DFT results

Within PBEsol, orthorhombic ScGe3 in Cmcm (remark: without LO-TO splitting) is found to have a highest Γ-point phonon frequency of 262 1/cm.